- MgSn2O3 in Cmcm, temperature: 300: Boltzmann equation in PET-MAD, on a structure that the potential relaxed and DFT didn't direction-averaged lattice thermal conductivity at 300 K from the phonon BTE with a machine-learning interatomic potential 6.65 W/(m·K), lattice contribution to the thermal conductivity at 300 K, maximum over all directions (Boltzmann transport, machine-learnt potential) 10.92 W/(m·K), LTC in the most thermally resistive direction at 300 K from the phonon Boltzmann equation with MLIP force constants 2.51 W/(m·K), max/min LTC anisotropy at 300 K (MLIP-BTE) 4.35, orientation-averaged phonon thermal conductivity at 300 K excluding phonon-isotope scattering (BTE with MLIP force constants) 6.77 W/(m·K), avg. phonon linewidth/frequency (300 K, BTE, ML potential) 2.54 %
- In5As3S3 in Pmm2, temperature: 300: Boltzmann equation in PET-MAD, on a structure that the potential relaxed and DFT didn't direction-averaged lattice thermal conductivity at 300 K from the phonon BTE with a machine-learning interatomic potential 5.57 W/(m·K), lattice contribution to the thermal conductivity at 300 K, maximum over all directions (Boltzmann transport, machine-learnt potential) 9.15 W/(m·K), LTC in the most thermally resistive direction at 300 K from the phonon Boltzmann equation with MLIP force constants 2.11 W/(m·K), max/min LTC anisotropy at 300 K (MLIP-BTE) 4.35, orientation-averaged phonon thermal conductivity at 300 K excluding phonon-isotope scattering (BTE with MLIP force constants) 5.59 W/(m·K), avg. phonon linewidth/frequency (300 K, BTE, ML potential) 1.82 %